Simulation summary

crystal  system  functional  remark  result
clean molybdenum (110) surface  reaction Mo(CO)6 → Mo(CO)5* + CO* at a full inhibitor layer of trimethoxy(phenyl)silane (bound by SiPh(OMe)3 → SiC9H13O3* + ½ H2; 1.3 per nm²), cell footprint 1.54 nm²  rev-vdW-DF2//r2SCAN+rVV10  not checked against measurements; from a constrained structure, not a true saddle  TS energy relative to separated reactants -2.98 eV; shift of the transition-state energy by the inhibitor, inhibited less uninhibited surface, each at its best site 1.64 eV
m-ZrO₂(-111) hydroxylated with 4.5 bridging OH nm⁻²  reaction Hf(MeCp)2Me(OMe) → Hf(MeCp)2(OMe)* + Me* (Hf(MeCp)2Me(OMe) = methoxo(methyl)bis(methylcyclopentadienyl)hafnium), cell footprint 1.33 nm²  r2SCAN+rVV10  this method missed its lab check on barriers  TS energy relative to separated reactants -0.58 eV
methyl-terminated OSG (SiCOH) with Me/Si = 1.0 (Si₂₂C₂₂O₃₃H₆₆ cell)  reaction Si-CH3 + HF → Si-F + CH4 of one molecule with one Si-CH3 bond, min. found across such bonds  r2SCAN on r2SCAN+rVV10 geometries  barely checked against measurements; the glass is a bond-switching model; probably about 0.2 eV too low, to judge by coupled cluster on molecules  saddle-point energy (isolated molecule + pristine glass taken as zero) 1.35 eV
hydrogenated silicon-rich silicon nitride (SRN, a-SiN:H, H atomic fraction 13%) represented by Si₅₂N₅₆H₁₆  reaction Si-N + HF → Si-F + H-N of one molecule with one Si-N bond, one scissile bond of 1.78 Å, chosen for a low-energy TS, Si under attack linked to 3 N and 1 Si, leaving-group N linked to 3 Si at 103° and 113° to the scissile bond  r2SCAN+rVV10  barely checked against measurements; the glass is a bond-switching model; probably about 0.2 eV too low, to judge by coupled cluster on molecules; the attacked bond doesn't fully break  saddle-point energy (isolated molecule + pristine glass taken as zero) -0.28 eV; barrier height from the molecule's lowest-energy configuration adjacent to the bond 0.28 eV
clean tungsten (110) surface  reaction [C4H10O3P]H* + Ru(EtCp)2 → [C4H10O3P]Ru(EtCp)* + EtCpH (Ru(EtCp)2 = bis(ethylcyclopentadienyl)ruthenium) at a full inhibitor layer of butylphosphonic acid (bound by BuPO3H2 → PC4H10O3* + ½ H2; 5.4 per nm²), cell footprint 1.48 nm²  rev-vdW-DF2//r2SCAN+rVV10  not checked against measurements; from a constrained structure, not a true saddle  TS energy relative to separated reactants 6.84 eV; energy barrier with respect to the adsorbed state 7.34 eV
a-HfO₂ with a surface OH coverage of 6.7 per nm²  reaction O-H* + HfCl4 → O-HfCl3* + HCl at a full inhibitor layer of butylphosphonic acid (bound by BuPO3H2 + OH* → PC4H10O3* + H2O; 3.3 per nm²), less one molecule per cell,, cell footprint 1.19 nm²  ωB97M-V//r2SCAN+rVV10  not checked against measurements; an unconfirmed saddle; one patch of a glass that a learned potential made  TS energy relative to separated reactants -1.88 eV; energy barrier with respect to the adsorbed state 0.20 eV; shift of the transition-state energy by the inhibitor, inhibited less uninhibited surface, each at its best site -0.28 eV
amorphous Zn2SiO4  reaction Zn-O + H2O → Zn-OH + H-O of one molecule with one Zn-O bond, at one 2.09 Å bond picked for a low product, with the attacked Zn bonded to 4 O, and the leaving O to 1 Si and 2 Zn at angles of 97° and 137° to the bond  r2SCAN+rVV10  barely checked against measurements; a learned potential made the glass; probably about 0.2 eV too low, to judge by coupled cluster on molecules; the search is unsure in glasses with a metal; a higher saddle may lie on the way  saddle-point energy (isolated molecule + pristine glass taken as zero) -0.39 eV; barrier height from the molecule's lowest-energy configuration adjacent to the bond 0.72 eV
a-SiO₂ with a surface OH coverage of 4.1 per nm²  reaction [C2F3O2]* + Mo(CO)6 → [C2F3O2]Mo(CO)5* + CO at a full inhibitor layer of CF3COOH (bound by CF3COOH + OH* → C2O2F3* + H2O; 3.4 per nm²), less one molecule per cell,, cell footprint 1.45 nm²  ωB97M-V//r2SCAN+rVV10  not checked against measurements; an unconfirmed saddle; one patch of a glass that a learned potential made; the slab has a lower form  TS energy relative to separated reactants 0.79 eV; energy barrier with respect to the adsorbed state 1.48 eV
a-Ta₂O₅ with a surface OH coverage of 4.7 per nm²  reaction [C4H9O3P]H* + HfCl4 → [C4H9O3P]HfCl3* + HCl at a full inhibitor layer of butylphosphonic acid (bound by BuPO3H2 + OH* → PC4H10O3* + H2O; 4.7 per nm²), cell footprint 1.27 nm²  ωB97M-V//r2SCAN+rVV10  not checked against measurements; one patch of a glass that a learned potential made; the slab has a lower form  TS energy relative to separated reactants 0.12 eV; energy barrier with respect to the adsorbed state 0.69 eV; energy of the separated products relative to the separated reactants -0.43 eV
Si₃₆N₂₂C₂₈H₅₄ model of a-SiCN:H at 39 at% H  reaction Si-C + HBr → Si-Br + H-C of one molecule with one Si-C bond, at one 1.89 Å bond picked for a low transition state, with the attacked Si bonded to 1 H, 2 N and 1 C, and the leaving C to 1 H and 3 Si at angles of 99°, 112° and 124° to the bond  r2SCAN+rVV10  barely checked against measurements; the glass is a bond-switching model; probably about 0.2 eV too low, to judge by coupled cluster on molecules; the highest of 2 saddles  saddle-point energy (isolated molecule + pristine glass taken as zero) 0.51 eV; barrier height from the molecule's lowest-energy configuration adjacent to the bond 1.00 eV
F-doped silicon oxide (SiOF) with 7 at.% F (amorphous Si₃₆F₈O₆₈ model)  reaction Si-O + HCl → Si-Cl + H-O of one molecule with one Si-O bond, at one 1.59 Å bond picked as typical, with the attacked Si bonded to 1 F and 3 O, and the leaving O to 2 Si at an angle of 153° to the bond  r2SCAN on r2SCAN+rVV10 geometries  barely checked against measurements; the glass is a bond-switching model; probably about 0.2 eV too low, to judge by coupled cluster on molecules; the attacked bond doesn't fully break  saddle-point energy (isolated molecule + pristine glass taken as zero) 1.98 eV; barrier height from the molecule's lowest-energy configuration adjacent to the bond 2.02 eV
2×1 reconstruction of the clean Si(001) surface  reaction AsH3(g) → AsH2* + H* (dissociative adsorption) at the two atoms of one dimer (bare Ge and bare Ge), cell cross-section 2.36 nm² parallel to the surface  RPBE//r2SCAN+rVV10  r2SCAN+rVV10 missed its lab check on barriers  transition state energy with respect to the isolated reactants 0.45 eV; E_a,rev 1.55 eV